vdW-DF-cx gives TiMo3CN3 (space group P3m1) (-0.8% biaxial strain in the (0001) plane) a volume of 9.8 Å³ per atom.